Calculated properties

Task: estimate the PBEsol result for Hg3Zn5S6Te2 (space group P3m1) (-0.5% uniaxial strain along [0001]).
Answer: strain-induced change in total energy 0.165 meV/atom and σ (uniaxial, tension positive) -0.447 GPa